{"formula": "Al2GaIn6N10Sc", "sg": "C2", "xc": "r2SCAN+D3(BJ)+SOC", "energy of mixing from ScIn3AlN5 and GaIn3AlN5 in the Imm2 structure [meV/atom]": 2.218}